Within r²SCAN, intermetallic CaCdYZn (space group P4mm) is found to have an in-plane ρ_0 × λ (⊥ c) of 11.72 10⁻¹⁶ Ω m² and a c-axis resistivity scaling figure of merit (ρ_0λ) of 24.67 10⁻¹⁶ Ω m². Within r²SCAN, ScAl5N6 (space group P3m1) is found to have a calculated min. direct gap of 3.434 eV. Within HSE06, intermetallic Y2CuAgSn (space group Amm2) is found to have a density of states within about 0.2 eV of the Fermi energy of 0.550 states/eV per atom. yttrium zirconium oxide (YZr4O9) (space group P1) (at 7.5 GPa) was studied in HSE06, where its calculated band gap equals 0.00 eV. Within r²SCAN, MgYNi2Ga2 (space group P-3m1) is found to have a formation energy from the elements of -0.51 eV/atom. Within PBEsol, intermetallic AuAg (space group R-3m) is found to have a phonon-limited basal-plane resistivity at 300 K of 2.239 micro-ohm cm, a ρ_ph(300 K) along c of 2.353 micro-ohm cm, an EPC constant λ of 0.154 and an average distance an electron travels between collisions at 300 K of 39.25 nm. Within OFR2, lanthanum palladium zinc germanide (LaPdZnGe2) (space group I-4m2) is found to have a formation energy from the elements of -0.75 eV/atom. NiC2N2SeS (space group Cm) (-1.5% uniaxial strain along [010]) was studied in r2SCAN+rVV10 (remark: without LO-TO splitting), where its maximum zone-center phonon frequency (no LO-TO splitting) equals 2195 cm-1.